Calculations on a (001)-oriented intermetallic Ti3MoIr surface [Cmcm, no. 63] (t_film = 8.8 Å) with PBEsol yield a surface energy of 2.44 J/m2. With PBEsol, we obtain for a (110)-oriented ordered Fe2Ga0.5Al2.5 surface [P4/mmm, no. 123] (t_film = 6.2 Å) a surface energy of 1.93 J/m2. Calculations on the (100) surface of ScZr2Ni2 [P4/mbm] (10.9 Å film) with r²SCAN yield a surface energy of 1.76 J/m2. With LDA, we obtain for the (10-11) surface of RuIr4 [R-3m] (7.0 Å film) (remark: doubtful: it includes the strain energy of another functional's geometry) a surface energy of 3.76 J/m2. Calculations on a (100)-oriented intermetallic Ta6CrRu surface [I4/mmm, no. 139] (t_film = 6.7 Å) with r²SCAN yield a surface energy of 2.94 J/m2. Calculations on a (101) slab of hafnium copper germanide HfCuGe2 [P4/nmm, no. 129] (t_film = 10.4 Å) with PET-OMat-S (machine-learned potential) yield a surface energy of 1.41 J/m2. Calculations on a (10-10)-oriented intermetallic ZrCu3 surface [P63/mmc, no. 194] (t_film = 9.7 Å) with MEAM (force field) yield a surface energy of 1.94 J/m2. With PET-OMat-S+D3(BJ) (machine-learned potential), we obtain for a (010)-oriented ordered In0.2Ga0.2Al0.6Sb surface [Cm, no. 8] (t_film = 6.6 Å) a surface energy of 0.69 J/m2. With mBEEF, we obtain for a (010)-oriented Br1 Cl2 Li1 Mg1 surface [P21/m, no. 11] (t_film = 11.3 Å) (remark: doubtful: it includes the strain energy of another functional's geometry) a surface energy of 0.23 J/m2. With r²SCAN, we obtain for a (100) slab of palladium platinum germanide PdPtGe [I-4m2, no. 119] (t_film = 4.0 Å) a surface energy of 1.31 J/m2. With PET-OMat-S (machine-learned potential), we obtain for the (100) surface of Hf2PdSi2 [C2/m] (13.4 Å film) a surface energy of 1.87 J/m2. Calculations on the (11-20) surface of RhCoPt2 [R-3m] (6.7 Å film) with HSE06 (remark: doubtful: it includes the strain energy of another functional's geometry) yield a surface energy of 1.96 J/m2. Calculations on a (11-20)-oriented ordered Ga0.75Al0.25N surface [R3m, no. 160] (t_film = 4.7 Å) with HSE06 yield a surface energy of 2.14 J/m2. With r2SCAN+SOC, we obtain for a (10-11)-oriented intermetallic Mg2Sc2Pt3 surface [R-3m, no. 166] (t_film = 11.6 Å) (remark: doubtful: it includes the strain energy of another functional's geometry) a surface energy of 1.53 J/m2. Calculations on the (110) surface of Zr3ZnN [Cmcm] (12.7 Å film) with r²SCAN yield a surface energy of 2.13 J/m2. With BEEF-vdW, we obtain for a (11-20)-oriented intermetallic Pd8AuSn6 surface [R-3, no. 148] (t_film = 7.8 Å) (remark: doubtful: it includes the strain energy of another functional's geometry) a surface energy of 0.92 J/m2. Calculations on a (010) slab of zirconium antimonide ZrSb [Cmcm, no. 63] (t_film = 5.2 Å) with PET-OMat-S (machine-learned potential) yield a surface energy of 0.78 J/m2. Calculations on a (100)-oriented intermetallic PdNiAu6 surface [I4/mmm, no. 139] (t_film = 4.0 Å) with SevenNet-l3i5 (machine-learned potential) yield a surface energy of 1.00 J/m2. With r2SCAN+D3(BJ), we obtain for a (10-10) slab of scandium zinc silicide Sc4Zn3Si [R-3m, no. 166] (t_film = 4.0 Å) (remark: doubtful: it includes the strain energy of another functional's geometry) a surface energy of 1.65 J/m2. With PET-OMat-S (machine-learned potential), we obtain for a (001) slab of niobium nickel germanide NbNiGe [I4/mmm, no. 139] (t_film = 12.9 Å) a surface energy of 1.78 J/m2. Calculations on the (110) surface of NiAgAl2 [P4/mmm] (12.3 Å film) with MACE-MPA-0 (machine-learned potential) yield a surface energy of 1.12 J/m2. Calculations on the (010) surface of GeSe [Imm2] (15.8 Å film) with optB88-vdW (remark: doubtful: it includes the strain energy of another functional's geometry) yield a surface energy of 0.33 J/m2. With PBEsol, we obtain for the (0001) surface of CrCo3 [P63/mmc] (7.8 Å film) (remark: doubtful) a surface energy of 2.92 J/m2. With rSCAN, we obtain for a (101) slab of lanthanum tantalum oxide LaTaO4 [I41/a, no. 88] (t_film = 9.7 Å) (remark: doubtful: it includes the strain energy of another functional's geometry) a surface energy of 1.05 J/m2. Calculations on a (010) slab of potassium gold chloride K5AuCl4 [C2/m, no. 12] (t_film = 8.9 Å) with r2SCAN+D3(BJ)+SOC (remark: doubtful: it includes the strain energy of another functional's geometry) yield a surface energy of 0.34 J/m2. With PBEsol, we obtain for a (10-11) slab of magnesium nickel germanide MgNi6Ge6 [P6/mmm, no. 191] (t_film = 11.4 Å) a surface energy of 1.25 J/m2. With BEEF-vdW, we obtain for a (110)-oriented intermetallic TiW surface [Cmme, no. 67] (t_film = 5.1 Å) (remark: doubtful: it includes the strain energy of another functional's geometry) a surface energy of 2.76 J/m2. With optB88-vdW, we obtain for a (100)-oriented intermetallic Pt2CuAl surface [I4/mmm, no. 139] (t_film = 8.0 Å) (remark: doubtful: it includes the strain energy of another functional's geometry) a surface energy of 1.96 J/m2. With optB88-vdW, we obtain for the (010) surface of Sc7Ge2Te2 [Imm2] (20.6 Å film) (remark: doubtful: it includes the strain energy of another functional's geometry) a surface energy of 1.53 J/m2. With PBEsol, we obtain for a (010)-oriented intermetallic HfZrSn surface [Pnma, no. 62] (t_film = 9.6 Å) a surface energy of 1.76 J/m2. With PET-OMat-S (machine-learned potential), we obtain for the (110) surface of FePt2Au [P4/mmm] (3.9 Å film) a surface energy of 1.71 J/m2. With r²SCAN, we obtain for a (100)-oriented intermetallic Pt4Ni3Sn surface [I4/mmm, no. 139] (t_film = 7.8 Å) (remark: doubtful: the cell isn't fully relaxed) a surface energy of 1.91 J/m2.